First-principles data

compound & space group & system & method & calculated band gap [eV] \\
\hline
AgCuK₄P₂ & No. 12 & +1.5% (100) biaxial strain & DFT (PBEsol) & 1.13 \\
Al₂GaInO₆ & No. 146 & +1% uniaxial deformation along [0001] & DFT (PBEsol) & 3.18 \\
AgCaGe & No. 189 & +0.5% (0001) biaxial strain & DFT (PBE) & 0.00 \\
Sn₃HfSe₆S₂ & - & sheet & optB86b-vdW & 0.27 \\